ordered In0.5Al0.5N [I-42d], at 300 kelvin / DFT-r2SCAN / 3rd-order/2nd-order force ratio in percent for thermal displacements with classical statistics 14 / four-phonon share of heat-carrying phonon scattering in per cent 3 / coherence contribution to lattice thermal conductivity in percent 0.00
AgCu2NbSe4 [P-42m], electrons / r²SCAN with spin–orbit coupling / peak τ-scaled power factor σS²/τ at room temperature under the constraint abs(S) ≥ 100 μV K⁻¹ 7.1 ×10¹⁰ W/(m K² s)